At the r2SCAN+D3(BJ)-ATM level, F₆SnSr in No. 149 (+1.8% shear deformation between [112̄0] and [11̄00]) shows a lowest optical-branch frequency at the BZ center (negative for an imaginary mode) of 49.87 cm^-1, a ⟨ε_∞⟩ of 1.991 and a n_∞ (orientational average) of 1.411.

At the optB86b-vdW level, LaSiZn in No. 194 shows a lowest optical-branch frequency at the BZ center (negative for an imaginary mode) of 92.62 cm^-1.

According to PBEsol, AgFe2IO6 in R3 has a lowest optical-branch frequency at the BZ center (negative for an imaginary mode) of 78.52 cm^-1.

At the AM05 level, GePdTi in No. 216 shows a lowest optical-branch frequency at the BZ center (negative for an imaginary mode) of 207.5 cm^-1, a ⟨ε_∞⟩ of 21.55, a n_∞ (orientational average) of 4.643 and a birefringence (n_e − n_o) of 0.000.

At the r2SCAN+D3(BJ)-ATM level, Al₂O₆W in No. 162 (-1.2% equibiaxial strain in (0001)) shows a lowest optical-branch frequency at the BZ center (negative for an imaginary mode) of 272.4 cm^-1, a ⟨ε_∞⟩ of 4.820, a n_∞ (orientational average) of 2.195 and a birefringence (n_e − n_o) of 0.176.

At the MACE-MPA-0 (machine-learned potential) level, Ir₂NiSi₃Ti₃ in No. 189 shows a lowest optical-branch frequency at the BZ center (negative for an imaginary mode) of 66.99 cm^-1.

At the PBEsol level, ordered In₀.₂₅Al₀.₇₅Sb in No. 215 shows a lowest optical-branch frequency at the BZ center (negative for an imaginary mode) of 46.23 cm^-1, an isotropic average of the lattice thermal conductivity tensor at 300 K of 16.72 W/(m K) and a mean phonon thermal conductivity κ_ph at 300 K, excluding phonon-isotope scattering of 16.86 W/(m K).

In experiments on Ga0.8In0.2Sb (alloy, F-43m), the thermal conductivity is 0.068 W/(cm K) (polycrystal, 300 K). According to PBEsol, InGa4Sb5 in R3m has a lowest optical-branch frequency at the BZ center (negative for an imaginary mode) of 28.18 cm^-1, an isotropic average of the lattice thermal conductivity tensor at 300 K of 12.74 W/(m K), a basal-plane (⊥ c) lattice thermal conductivity at T = 300 K of 13.97 W/(m K) and a mean phonon thermal conductivity κ_ph at 300 K, excluding phonon-isotope scattering of 12.91 W/(m K).

According to r2SCAN, ordered Rb₀.₅Li₀.₅Br in No. 71 (4.5 GPa) has a lowest optical-branch frequency at the BZ center (negative for an imaginary mode) of 52.39 cm^-1, a ⟨ε_∞⟩ of 2.857 and a n_∞ (orientational average) of 1.690.

At the PBEsol level, MgO₈S₂Sr in No. 164 shows a lowest optical-branch frequency at the BZ center (negative for an imaginary mode) of -50.07 cm^-1, a ⟨ε_∞⟩ of 2.549, a n_∞ (orientational average) of 1.597 and a birefringence (n_e − n_o) of -0.032.

At the r2SCAN level, hafnium monosulfide in No. 109 (under biaxial strain of -3% in the (001) plane, other dimensions fixed) shows a lowest optical-branch frequency at the BZ center (negative for an imaginary mode) of 134.2 cm^-1.

At the PBEsol level, Ga2InAsSb2 in Imm2 (+1.5% uniaxial strain along [001]) shows a lowest optical-branch frequency at the BZ center (negative for an imaginary mode) of 42.01 cm^-1.

According to PBEsol, Al₃Zn₂ in No. 166 has a lowest optical-branch frequency at the BZ center (negative for an imaginary mode) of 66.56 cm^-1, a phonon resistivity ρ_ph perpendicular to c at T = 300 K of 5.019 μΩ cm, a ρ_c (phonon-limited, 300 K) of 4.748 μΩ cm, a λ_ep of 0.506 and an electronic mean free path ℓ at 300 K of 14.04 nm.

According to rigid-ion Morse (force field), zirconium silicate in No. 186 has a lowest optical-branch frequency at the BZ center (negative for an imaginary mode) of 13.27 cm^-1.

At the PBEsol level, Be₂Mg₂OTe₃ in No. 115 shows a lowest optical-branch frequency at the BZ center (negative for an imaginary mode) of -496.8 cm^-1.

According to PBEsol, AsLa₆P₃Se₂ in No. 5 (+1.6% equibiaxial strain in (100)) has a lowest optical-branch frequency at the BZ center (negative for an imaginary mode) of 88.97 cm^-1.

As measured, unstrained AgGaSe2 (I-42d) has a thermal conductivity of 1.1 W/(m K) (single crystal, in the basal plane) and a thermal conductivity of 1 W/(m K) (single crystal, along c). As measured, unstrained AgGaSe2 (chalcopyrite, I-42d) has a thermal conductivity of 0.011 W/(cm K) (single crystal). According to r2SCAN, silver gallium selenide in No. 115 (uniaxial strain ∥ [110]: +1.6%) has a lowest optical-branch frequency at the BZ center (negative for an imaginary mode) of 39.39 cm^-1, an isotropic average of the lattice thermal conductivity tensor at 300 K of 1.595 W/(m K), a basal-plane (⊥ c) lattice thermal conductivity at T = 300 K of 1.868 W/(m K), a c-axis phonon thermal conductivity κ_ph at T = 300 K of 1.047 W/(m K) and a mean phonon thermal conductivity κ_ph at 300 K, excluding phonon-isotope scattering of 1.605 W/(m K).

According to SOGGA, Ag2ZnSnTe4 in I-4 (+2.25% biaxial strain in the (001) plane) has a lowest optical-branch frequency at the BZ center (negative for an imaginary mode) of 27.37 cm^-1.

According to PBEsol, Ga₂Zr in No. 191 has a lowest optical-branch frequency at the BZ center (negative for an imaginary mode) of 16.99 cm^-1.

According to r2SCAN+D3(BJ), Br₆Cu₂Sn in No. 148 (8 GPa) has a lowest optical-branch frequency at the BZ center (negative for an imaginary mode) of 34.97 cm^-1.

At the r2SCAN level, ordered Cd₀.₂Hg₀.₈Se₀.₂Te₀.₈ in No. 160 (+3% equibiaxial strain in (112̄0)) shows a lowest optical-branch frequency at the BZ center (negative for an imaginary mode) of 16.73 cm^-1.

At the PBEsol level, MgCdS2 in R3m (-0.5% uniaxial strain along [0001]) shows a lowest optical-branch frequency at the BZ center (negative for an imaginary mode) of 57.90 cm^-1, an isotropic average of the lattice thermal conductivity tensor at 300 K of 11.87 W/(m K), a basal-plane (⊥ c) lattice thermal conductivity at T = 300 K of 13.37 W/(m K), a c-axis phonon thermal conductivity κ_ph at T = 300 K of 8.869 W/(m K) and a mean phonon thermal conductivity κ_ph at 300 K, excluding phonon-isotope scattering of 12.29 W/(m K).

According to PBEsol, RaAlInTe4 in I222 (-2.4% uniaxial strain along [100]) has a lowest optical-branch frequency at the BZ center (negative for an imaginary mode) of 18.79 cm^-1.

According to HSE06, AuPt in No. 166 has a lowest optical-branch frequency at the BZ center (negative for an imaginary mode) of 65.66 cm^-1.

According to PET-MAD-S 1.6 (machine-learned potential), BrCaO in No. 12 has a lowest optical-branch frequency at the BZ center (negative for an imaginary mode) of 61.29 cm^-1, an isotropic average of the lattice thermal conductivity tensor at 300 K of 3.348 W/(m K) and a mean phonon thermal conductivity κ_ph at 300 K, excluding phonon-isotope scattering of 3.366 W/(m K).

According to SevenNet-l3i5 (machine-learned potential), Cu₄ScTiZr₆ in No. 107 (-2.4% equibiaxial strain in (001)) has a lowest optical-branch frequency at the BZ center (negative for an imaginary mode) of 61.46 cm^-1.

According to PBEsol, lead metastannate in No. 148 has a lowest optical-branch frequency at the BZ center (negative for an imaginary mode) of 85.48 cm^-1.

At the PET-OMat-S (machine-learned potential) level, C₂NiY in No. 38 shows a lowest optical-branch frequency at the BZ center (negative for an imaginary mode) of 191.0 cm^-1.

According to PET-MAD-S 1.6 (machine-learned potential), Ru2Ge3 in P-4c2 (at 6 GPa) has a lowest optical-branch frequency at the BZ center (negative for an imaginary mode) of 20.20 cm^-1.

At the PET-OMat-S+D3(BJ) (machine-learned potential) level, CdGePSb in I212121 (on the lattice of CdGePAs) shows a lowest optical-branch frequency at the BZ center (negative for an imaginary mode) of -29.01 cm^-1.

At the PBEsol level, ordered LiCdP₀.₅Sb₀.₅ in No. 160 shows a lowest optical-branch frequency at the BZ center (negative for an imaginary mode) of 47.48 cm^-1.

At the LDA level, AlIrMgZr in No. 216 (with the lattice vectors of MgZrIrIn) shows a lowest optical-branch frequency at the BZ center (negative for an imaginary mode) of 122.4 cm^-1.